Simulation summary

Formula & System & Theory & Remark & ΔE$_{B}$(Ga 1s, initial state) with respect to the pristine-film Ga average [eV] & Initial-state gallium 1s core-electron binding energy minus that of the same atom without the defect [eV] \\
\hline
amorphous GaZnO_x (Ga/Zn = 2/1) & Ga atom (bonded to 5 O; 3.85 Å from the defect) at an O vacancy (charge 0; the missing O was bonded to 3 Ga; nearest metals Ga at 1.3 Å, Ga at 1.8 Å, Ga at 2.9 Å, Zn at 3.4 Å and Ga at 3.5 Å) & r²SCAN & not checked against measurements; a learned potential made the glass; includes a lasting rearrangement of the glass; with the core hole its sign may differ & -0.46 & -0.10 \\